Computed values

Q: What does r2SCAN+rVV10 give for 2-atom Bi nucleus on H-terminated Si(111) (1 H per top Si) (unreacted adsorbed state) (remark: this method missed its lab check)?
A: The energy of the heaped or upright form less the flat-lying form is 0.05 eV.

Q: What does r2SCAN+rVV10 give for Sb 3-atom cluster supported on TiN(111) with a complete NH layer occupying the next layer of N sites (unreacted adsorbed state) (remark: this method missed its lab check; an idealized termination)?
A: The energy of the heaped or upright form less the flat-lying form is 0.27 eV.

Task: estimate the r2SCAN+rVV10 result for 3-atom Pd nucleus on a W(110) substrate (unreacted adsorbed state) (remark: this method missed its lab check).
Answer: energy of the heaped or upright form less the flat-lying form 2.80 eV

Q: What does RPBE give for 2-atom Ir nucleus on a Cu(111) substrate (unreacted adsorbed state) (remark: the same calculation in r2SCAN+rVV10 missed its lab check)?
A: The energy of the heaped or upright form less the flat-lying form is 1.71 eV.

Task: estimate the rev-vdW-DF2 result for a 5-atom In cluster on monolayer MoS2 (unreacted with the surface) (remark: the same calculation in r2SCAN+rVV10 missed its lab check; a larger cell may hold a lower, longer shape).
Answer: energy of the heaped or upright form less the flat-lying form 0.20 eV

Task: estimate the PBEsol result for a 5-atom Pd cluster on Mo(110) (unreacted with the surface) (remark: the same calculation in r2SCAN+rVV10 missed its lab check).
Answer: energy of the heaped or upright form less the flat-lying form 1.65 eV

Q: What does rev-vdW-DF2 give for Ir_3 cluster on monolayer MoSe2 (unreacted adsorbed state) (remark: the same calculation in r2SCAN+rVV10 missed its lab check; the flat form isn't level)?
A: The energy of the heaped or upright form less the flat-lying form is -0.60 eV.

Q: What does RPBE give for 6-atom Ag nucleus on a Ti(0001) substrate (unreacted adsorbed state) (remark: the same calculation in r2SCAN+rVV10 missed its lab check; a larger cell may hold a lower, longer shape; the slab's magnetism may be an artefact)?
A: The energy of the heaped or upright form less the flat-lying form is 0.98 eV.